Computed values

PET-MAD-S 1.6+D3(BJ) (machine-learned potential) predicts that BaSiClF5 (No. 107) (remark: doubtful: the cell and its end members may not have kept one structure) has a mixing energy relative to BaSiF6 and BaSiCl6 in the Fm-3m structure of -22.31 meV atom⁻¹.